Simulation summary

[hybrid DFT (HSE06)] CaMgSb2 (space group Pmmn), (100) surface, 4.4 Å film: E_vac − E_VBM = 4.62 eV
[PET-MAD-S 1.6+D3(BJ) (machine-learned potential)] ordered ZrS1.5Se0.5 (space group Pmn21): mean atomic volume = 23.7 A^3/atom
[BEEF-vdW] UNi2As2 (space group P4/nmm), (100) surface, 8.3 Å film: workfunction = 4.46 eV
[DFT (r2SCAN)] Sr3Ir4Ga4 (space group I-42m), Sn substituting for Ga, 1 in 12: energy of substitution = 0.26 eV
[DFT (PBEsol)] In2AlAs3 (space group P63mc): mean atomic volume = 26.3 A^3/atom
[HSE03] Zr8N2O3 (space group C2/m), (110) surface plane, 16.4 Å thick layer: computed band gap = 0.00 eV
[DFT (LDA)] Sr4Cu2Al3 (space group C2/m), (010) surface, 8.0 Å film: workfunction = 2.02 eV
[DFT (r2SCAN)] HfSeTe (space group F-43m), (001) surface, 10.9 Å film: computed band gap = 0.25 eV
[hybrid DFT (HSE06)] TiTa2WN4 (space group P3m1), Pb dopant on a Ta site (site 1 of 2), substitution level 1/8: energy of substitution = 7.40 eV
[DFT (PBEsol)] LuIrSn (space group P-62m), (10-10) surface plane, 19.3 Å thick layer (remark: doubtful): D(E) averaged from about 0.2 eV below to about 0.2 eV above EF = 0.627 states/eV per atom
[HISS] YZr4N4 (space group I4/m), (001) surface plane, 4.5 Å thick layer (remark: doubtful: it includes the strain energy of another functional's geometry): surface energy = 1.61 J m⁻²
[DFT (r2SCAN)] HfNi5RuZn (space group Amm2): D(E) averaged from about 0.4 eV below to about 0.4 eV above EF = 1.000 states/eV per atom, GH = 51.18 GPa, E_VRH = 141.5 GPa, mixing energy relative to HfNi6Zn and HfRu6Zn in the P-6m2 structure = 26.61 meV per atom, polycrystalline Poisson's ratio ν (Hill average) = 0.382, speed of sound (longitudinal, polycrystalline) = 5.006 km/s
[PET-OMAD-S+D3(BJ) (machine-learned potential)] Cu2CdGeS3Te (space group Cm): lowest zone-center optical phonon frequency (negative if imaginary) = 43.71 cm^-1
[DFT (r2SCAN)] WPd3, slab cut parallel to the (100) plane, approximately 9 Å in thickness, {0001}-oriented with respect to the parent hexagonal axes: computed band gap = 0.00 eV
[DFT (PBEsol)] Cs5CuBi2 (space group R-3m): conduction-band effective mass = 0.16 mₑ
[hybrid DFT (HSE06)] MgZrPd2 (space group P4/mmm), (110) surface plane, 4.5 Å thick layer: D(E) averaged from about 0.2 eV below to about 0.2 eV above EF = 0.426 states/eV per atom
[hybrid DFT (HSE06)] InBiS, Te dopant on a S site in a sheet, substitution level 1/12: electron affinity (EA) = 3.22 eV
[HSEsol] CuHfP2 (space group P4/nmm), (101) surface plane, 9.9 Å thick layer: D(E) averaged from about 0.2 eV below to about 0.2 eV above EF = 0.332 states/eV per atom
[DFT (PBEsol)] Y3AlO (space group R-3m): D(E) averaged from about 0.4 eV below to about 0.4 eV above EF = 0.563 states/eV per atom
[MS1] wolframite-type scandium tantalate: mean atomic volume = 11.8 A^3/atom
[r2SCAN+D3(BJ)] 6H-PbI2 (space group P3m1), sheet, 1 layer: energy of cleavage = 0.17 J m⁻²
[PET-MAD-S 1.6+D3(BJ) (machine-learned potential)] Ba3Al2Ge4 (space group C2/m): heat of formation = -0.64 eV per atom
[DFT (r2SCAN)] Cr4AuGaC2 (space group P-6m2), neutral vacancy on the C sublattice, supercell of 32 atoms: mean radial displacement of the defect's first coordination shell (positive outward) = -0.169 Å, largest displacement of a host atom = 0.187 Å
[GAM] ordered Cd0.2Hg0.8S0.2Te0.8 (space group Imm2), (100) surface plane, 9.0 Å thick layer: electron affinity (EA) = 4.17 eV